| Compound | Symmetry | Method | Result |
|---|---|---|---|
| NbSeS | P-3m1, trigonal | r2SCAN+rVV10 | calculated monolayer bandgap E_g 0.00 eV |
| hafnium telluride HfTe | P4/nmm, tetragonal | r2SCAN+rVV10 | calculated monolayer bandgap E_g 0.00 eV |
| NbSe2Br2 | C2/m | r2SCAN+rVV10 | calculated monolayer bandgap E_g 1.39 eV; calculated smallest direct gap of the isolated layer 1.41 eV |
| FeSb2F12 | P-1, triclinic | HSE06 | calculated monolayer bandgap E_g 3.16 eV |
| MoNBr3 | P-1 | HSE06 | calculated monolayer bandgap E_g 2.02 eV |
| chromium vanadium sulfide CrV2S6 | P2/c, monoclinic | HSE06 | calculated monolayer bandgap E_g 0.81 eV |
| bismuth telluride BiTe2 | C2/m, monoclinic | HSE06 | calculated monolayer bandgap E_g 1.18 eV |
| AuPS2 | Cm | r2SCAN+rVV10 | calculated monolayer bandgap E_g 0.93 eV; calculated smallest direct gap of the isolated layer 1.35 eV |
| VS2 | R3m | HSE06 | calculated monolayer bandgap E_g 0.90 eV |
| magnesium aluminum sulfide MgAl2S4 | R-3m, rhombohedral | r2SCAN+rVV10 | calculated monolayer bandgap E_g 2.53 eV; calculated smallest direct gap of the isolated layer 2.84 eV |
| InGaSeS | P-3m1, trigonal | r2SCAN+rVV10 | calculated monolayer bandgap E_g 2.35 eV; calculated smallest direct gap of the isolated layer 2.43 eV |
| iron tantalum fluoride FeTa2F12 | P-1, triclinic | r2SCAN+U+rVV10 | calculated monolayer bandgap E_g 3.17 eV; calculated smallest vertical gap between same-spin bands of the free-standing layer 3.17 eV; calculated monolayer bandgap with SOC 3.08 eV |